Simulation summary

LAK on r2SCAN geometries gives a Ga atom (bonded to 5 O; 3.92 Å from the defect) at an O vacancy holding one H (charge -1; as H on metal; the missing O was bonded to 1 In and 2 Ga; nearest metals Ga at 1.4 Å, Ga at 1.6 Å, In at 2.4 Å, Ga at 2.8 Å and Ga at 3.4 Å) in amorphous In-Ga oxide (In:Ga = 1:5) (remark: such values missed their lab check; a learned potential made the glass; metals trap two of the electrons, and in HSE06 such forms are almost never as stable as charge +1; the sign means little, as η is near 1) a ⁷¹Ga NMR quadrupolar coupling parameter C_Q of -10.5 MHz.